DFT results

crystal & space group & system & functional & remark & result \\
\hline
LaIr$_{2}$B$_{2}$N & I4/mmm, tetragonal & -0.8% [001] uniaxial strain & HSE03 & - & atomic volume 13 A^3/atom \\
Hf3S5Te & P3m1 & - & vdW-DF3-opt1 & - & formation energy from the elements -1.6 eV per atom \\
MgAl$_{2}$GeN$_{4}$ & I$\bar{4}$2m, tetragonal & +3% biaxial strain parallel to (100) & SevenNet-0 (machine-learned potential) & - & E(ε) − E(0) 13.13 meV per atom; average in-plane stress (tensile positive) 6.018 GPa \\
Ba$_{2}$ZnCdSn$_{2}$ & C2/m, monoclinic & - & HSE & - & atomic volume 33 A^3/atom \\
Mg$_{6}$Zr$_{2}$NbPb$_{3}$ & C2/m, monoclinic & - & GGA-PBEsol & - & θ$_{D}$ from elastic constants 309.7 K \\
T′-phase La$_{2}$CuO$_{4}$ & - & +2% biaxial strain in (001), no Poisson relaxation & PET-OMAD-S (machine-learned potential) & - & E(ε) − E(0) 11.73 meV per atom; average in-plane stress (tensile positive) 6.191 GPa \\
Hg$_{3}$ZnS$_{3}$Se & Pm, monoclinic & - & MACE-MPA-0 (machine-learned potential) & - & atomic volume 26 A^3/atom \\
TaPt3 & P4/mmm & - & GGA-PBEsol & - & directionally averaged resistivity–mean free path product 6.518 10⁻¹⁶ Ω m²; ρ$_{0λ}$ within the basal plane 5.219 10⁻¹⁶ Ω m²; ρ$_{0}$ × λ (∥ c) 12.97 10⁻¹⁶ Ω m²; Poisson's ratio (Voigt–Reuss–Hill average) 0.334; aggregate compressional wave velocity V$_{P}$ 4.434 km s⁻¹; polycrystalline transverse sound velocity 2.216 km s⁻¹ \\
Ag$_{2}$AlBS$_{4}$ & I$\bar{4}$, tetragonal & -0.75% biaxial strain parallel to (001) & GGA-PBEsol & - & static ε$_{r}$ 9 \\
Rb$_{2}$CdZnAs$_{2}$ & P$\bar{6}$m2, hexagonal & - & PET-MAD-S 1.6+D3(BJ) (machine-learned potential) & - & lowest optical phonon frequency at Γ (imaginary shown as negative) 46.26 cm⁻¹ \\
TiMnTe$_{4}$ & P$\bar{3}$m1, trigonal & - & r2SCAN+rVV10 & without LO-TO splitting & ω$_{max}$(Γ) 271 cm⁻¹ \\
Sn$_{2}$Bi$_{2}$STe$_{4}$ & R3m, rhombohedral & - & mBEEF & doubtful: it includes the strain energy of another functional's geometry & formation energy from the elements -0.2 eV per atom \\
GaTaO4 & F-43m & - & HSE & - & Poisson's ratio (Voigt–Reuss–Hill average) 0.406; aggregate compressional wave velocity V$_{P}$ 5.977 km s⁻¹; polycrystalline transverse sound velocity 2.377 km s⁻¹; θ$_{D}$ from elastic constants 274.4 K \\
Zn$_{4}$InGaO$_{7}$ & P6$_{3}$/mmc, hexagonal & +2.4% biaxial strain in (0001), no Poisson relaxation & GGA-PBEsol & doubtful & static ε$_{r}$ 12 \\
CdCN$_{2}$ & R$\bar{3}$m, rhombohedral & - & r²SCAN & - & atomic volume 9 A^3/atom \\
CdIn$_{2}$PbO$_{6}$ & R3, rhombohedral & - & r2SCAN+rVV10 & - & electron band mass 0.16 m_0 \\